First-principles data

wurtzite AlN (P63mc), Ca on Al's site next to a vacancy of Al, net spin 1 μB at charge -1 and 2 μB at charge -2, in a metastable form at charge -2 by DD-r2SCAN (remark: the pair isn't bound at some charges; such values missed their lab check) -> emission bandwidth at 0 K for hole capture by a center of charge -2 0.63 eV